First-principles data

Task: estimate the rev-vdW-DF2 result for the cyclo[C(C)CCHCHCH] surface species on rhodium (211).
Answer: shortest C–Rh bond length between adsorbate and surface 1.93 Å, longest C-C bond length in the adsorbate 1.48 Å and carbon–hydrogen bond length in the adsorbate 1.09 Å